(101)-oriented α-cristobalite SiO2 capped with 4.9 NH2 per nm² of surface, reaction aniline → NHPh* + H* (by N-H scission, opening one of the surface's Si-O bonds), supercell area of 1.63 nm² by r²SCAN+rVV10 (remark: the slab has a lower form; the surface is metastable, as it has a lower form) -> H-O distance at the transition state (a bond that the reaction forms) 1.06 Å, N-Si distance at the transition state (a bond that the reaction forms) 1.91 Å, N-H distance at the transition state (a bond that the reaction breaks) 1.48 Å, O-Si distance at the transition state (a bond that the reaction breaks) 1.94 Å, lower bound on the transition state's imaginary frequency 168 cm-1